First-principles data

gas-phase ligand-exchange reaction CoCl2 + Zn(C2H5)2 → Co(C2H5)Cl + Zn(C2H5)Cl by ωB97M-V//ωB97X-D3(BJ) (remark: not checked against measurements) => reaction enthalpy at 298 K 6.3 kJ/mol, Gibbs energy of reaction at 100 °C and 1 bar -0.7 kJ/mol, Gibbs energy of reaction at 200 °C and 1 bar -2.9 kJ/mol, Gibbs energy of reaction at 300 °C and 1 bar -5.2 kJ/mol, Gibbs energy of reaction at 400 °C and 1 bar -7.4 kJ/mol